* a-InGaZnO (In:Ga:Zn = 3:1:2), O atom (neighbours Ga at 1.90 Å (which has 5 O), In at 2.04 Å (5 O), In at 2.20 Å (6 O)), defect-free, quenched sample 2, 1 eV broadening, energy scale calibrated to ZnO's measured peak: r²SCAN with a full core hole (remark: not checked against measurements; a learned potential made the glass) oxygen K-edge photoabsorption cross section at peak 1 of 4 0.77 Mb, peak absorption cross section at the oxygen K edge (2nd peak out of 4) 1.09 Mb, σ_peak (O K-edge XAS, peak 3 of 4) 0.46 Mb, O K-edge NEXAFS peak height (absolute cross section, 4th of 4 peaks) 0.31 Mb
* a-InGaZnO₄ model prepared by cooling at 3 K/ps, O atom (neighbours Ga at 1.82 Å (which has 4 O), Ga at 1.89 Å (4 O), In at 2.24 Å (6 O); 1.53 Å from the defect) at an O vacancy (charge +2; the missing O was bonded to 2 Ga and 1 Zn; nearest metals Ga at 1.9 Å, Ga at 2.0 Å, Zn at 2.7 Å, Zn at 2.8 Å and Zn at 3.2 Å), 1 eV broadening, energy scale calibrated to ZnO's measured peak: LAK with a full core hole on r²SCAN geometries (remark: not checked against measurements; a learned potential made the glass) oxygen K-edge photoabsorption cross section at peak 1 of 2 1.20 Mb, peak absorption cross section at the oxygen K edge (2nd peak out of 2) 0.64 Mb
* a-InGaZnO (In:Ga:Zn = 4:2:3), O atom (neighbours Zn at 1.90 Å (which has 4 O), Zn at 1.92 Å (4 O), Zn at 2.00 Å (4 O), Zn at 2.01 Å (5 O)), defect-free, quenched sample 1, 1 eV broadening, energy scale calibrated to ZnO's measured peak: LAK with a full core hole on r²SCAN geometries (remark: not checked against measurements; a learned potential made the glass) oxygen K-edge photoabsorption cross section at peak 1 of 3 1.10 Mb, peak absorption cross section at the oxygen K edge (2nd peak out of 3) 1.03 Mb, σ_peak (O K-edge XAS, peak 3 of 3) 0.50 Mb
* non-crystalline In₂O₃, O atom (neighbours In at 2.08 Å (which has 5 O), In at 2.09 Å (6 O), In at 2.21 Å (5 O); 3.61 Å from the defect) at an O vacancy (charge 0; the missing O was bonded to 3 In; nearest metals In at 1.9 Å, In at 2.4 Å, In at 3.1 Å, In at 3.7 Å and In at 3.8 Å), 1 eV broadening, energy scale calibrated to ZnO's measured peak: r²SCAN with a full core hole (remark: not checked against measurements; a learned potential made the glass; the structure isn't a minimum in HSE06; it may ionize in a larger cell; includes a lasting rearrangement of the glass) oxygen K-edge photoabsorption cross section at peak 1 of 3 1.11 Mb, peak absorption cross section at the oxygen K edge (2nd peak out of 3) 0.65 Mb, σ_peak (O K-edge XAS, peak 3 of 3) 0.61 Mb
* amorphous In-Ga-Zn oxide (In:Ga:Zn = 1:1:4), O atom (neighbours Ga at 1.81 Å (which has 4 O), Zn at 1.92 Å (4 O), Zn at 1.95 Å (4 O)), defect-free, quenched sample 4, 1 eV broadening, energy scale calibrated to ZnO's measured peak: r²SCAN with half a core hole (remark: not checked against measurements; a learned potential made the glass) oxygen K-edge photoabsorption cross section at peak 1 of 2 1.26 Mb, peak absorption cross section at the oxygen K edge (2nd peak out of 2) 0.44 Mb
* a-InGaZnO (In:Ga:Zn = 1:3:6), O atom (neighbours Ga at 1.84 Å (which has 4 O), Zn at 1.93 Å (4 O), Zn at 1.97 Å (4 O), Zn at 2.39 Å (5 O)), defect-free, quenched sample 1, 1 eV broadening, energy scale calibrated to ZnO's measured peak: LAK with a full core hole on r²SCAN geometries (remark: not checked against measurements; a learned potential made the glass) oxygen K-edge photoabsorption cross section at peak 1 of 3 1.20 Mb, peak absorption cross section at the oxygen K edge (2nd peak out of 3) 0.51 Mb, σ_peak (O K-edge XAS, peak 3 of 3) 0.48 Mb
* a-InGaZnO (In:Ga:Zn = 1:2:1), O atom (neighbours Ga at 1.96 Å (which has 5 O), In at 2.07 Å (5 O), In at 2.12 Å (6 O); 3.97 Å from the defect) at an O vacancy (charge 0; the missing O was bonded to 2 Ga and 1 Zn; nearest metals Zn at 1.6 Å, Ga at 1.6 Å, Ga at 1.6 Å, Ga at 3.1 Å and Ga at 3.3 Å), 1 eV broadening, energy scale calibrated to ZnO's measured peak: r²SCAN with a full core hole (remark: not checked against measurements; a learned potential made the glass) oxygen K-edge photoabsorption cross section at peak 1 of 5 0.96 Mb, peak absorption cross section at the oxygen K edge (2nd peak out of 5) 0.67 Mb, σ_peak (O K-edge XAS, peak 3 of 5) 0.62 Mb, O K-edge NEXAFS peak height (absolute cross section, 4th of 5 peaks) 0.71 Mb, O K-edge NEXAFS peak height (absolute cross section, 5th of 5 peaks) 0.36 Mb
* a-InGaZnO (In:Ga:Zn = 1:1:2), O atom (neighbours Ga at 1.82 Å (which has 4 O), Zn at 1.89 Å (4 O), Zn at 2.03 Å (4 O)), defect-free, quenched sample 3, 1 eV broadening, energy scale calibrated to ZnO's measured peak: LAK with a full core hole on r²SCAN geometries (remark: not checked against measurements; a learned potential made the glass) maximum cross section σ_max of the sole O K-edge absorption peak 1.21 Mb
* a-InGaZnO (In:Ga:Zn = 2:1:2), O atom (neighbours Zn at 2.01 Å (which has 4 O), Zn at 2.03 Å (4 O), In at 2.14 Å (5 O), In at 2.31 Å (4 O); 2.43 Å from the defect) at an O vacancy (charge 0; the missing O was bonded to 3 In and 1 Ga; nearest metals Ga at 1.6 Å, In at 1.9 Å, In at 2.4 Å, In at 2.4 Å and Ga at 3.5 Å), 1 eV broadening, energy scale calibrated to ZnO's measured peak: r²SCAN with a full core hole (remark: not checked against measurements; a learned potential made the glass) oxygen K-edge photoabsorption cross section at peak 1 of 5 0.99 Mb, peak absorption cross section at the oxygen K edge (2nd peak out of 5) 0.79 Mb, σ_peak (O K-edge XAS, peak 3 of 5) 0.76 Mb, O K-edge NEXAFS peak height (absolute cross section, 4th of 5 peaks) 0.55 Mb, O K-edge NEXAFS peak height (absolute cross section, 5th of 5 peaks) 0.44 Mb
* a-InGaZnO (In:Ga:Zn = 10:1:1), O atom (of a hydroxyl; neighbours Zn at 2.13 Å (which has 5 O), In at 2.20 Å (6 O), In at 2.28 Å (5 O); H at 1.003 Å; 1.0 Å from the defect) at interstitial H (charge +1; as a hydroxyl; nearest metals Zn at 2.4 Å, In at 2.6 Å, Ga at 2.6 Å, In at 2.7 Å and In at 2.8 Å), 1 eV broadening, energy scale calibrated to ZnO's measured peak: LAK with a full core hole on r²SCAN geometries (remark: not checked against measurements; a learned potential made the glass) oxygen K-edge photoabsorption cross section at peak 1 of 2 0.92 Mb, peak absorption cross section at the oxygen K edge (2nd peak out of 2) 1.47 Mb
* amorphous InZnO_x (In/Zn = 1/3), O atom (neighbours Zn at 1.92 Å (which has 4 O), Zn at 1.93 Å (4 O), Zn at 1.96 Å (4 O), Zn at 2.02 Å (5 O)), defect-free, quenched sample 1, 1 eV broadening, energy scale calibrated to ZnO's measured peak: LAK with a full core hole on r²SCAN geometries (remark: not checked against measurements; a learned potential made the glass) oxygen K-edge photoabsorption cross section at peak 1 of 3 0.90 Mb, peak absorption cross section at the oxygen K edge (2nd peak out of 3) 0.90 Mb, σ_peak (O K-edge XAS, peak 3 of 3) 0.73 Mb
* non-crystalline Ga₂O₃, O atom (neighbours Ga at 1.82 Å (which has 4 O), Ga at 1.84 Å (5 O), Ga at 1.85 Å (4 O)), defect-free, quenched sample 1, 1 eV broadening, energy scale calibrated to ZnO's measured peak: r²SCAN with half a core hole (remark: not checked against measurements; a learned potential made the glass) oxygen K-edge photoabsorption cross section at peak 1 of 3 1.47 Mb, peak absorption cross section at the oxygen K edge (2nd peak out of 3) 1.28 Mb, σ_peak (O K-edge XAS, peak 3 of 3) 0.47 Mb
* amorphous InGaO_x (In/Ga = 1/1), O atom (neighbours Ga at 1.82 Å (which has 5 O), In at 2.04 Å (6 O), In at 2.13 Å (6 O)), defect-free, quenched sample 2, rearranged to a lower form, 1 eV broadening, energy scale calibrated to ZnO's measured peak: r²SCAN with a full core hole (remark: not checked against measurements; a learned potential made the glass) oxygen K-edge photoabsorption cross section at peak 1 of 3 0.93 Mb, peak absorption cross section at the oxygen K edge (2nd peak out of 3) 1.06 Mb, σ_peak (O K-edge XAS, peak 3 of 3) 0.40 Mb
* amorphous In-Ga-Zn oxide (In:Ga:Zn = 4:1:1), O atom (neighbours Ga at 1.83 Å (which has 4 O), In at 2.10 Å (5 O), In at 2.14 Å (5 O)), defect-free, quenched sample 2, 1 eV broadening, energy scale calibrated to ZnO's measured peak: LAK with a full core hole on r²SCAN geometries (remark: not checked against measurements; a learned potential made the glass) oxygen K-edge photoabsorption cross section at peak 1 of 3 0.78 Mb, peak absorption cross section at the oxygen K edge (2nd peak out of 3) 0.81 Mb, σ_peak (O K-edge XAS, peak 3 of 3) 0.91 Mb